| crystal | symmetry | case | functional | density of states N(E) averaged over approximately E_F ± 0.4 eV [states/eV per atom] |
|---|---|---|---|---|
| MoGe2 | Pnma | Si substituting for Ge (10-fold site), 12.5% Si | r2SCAN | 0.115 |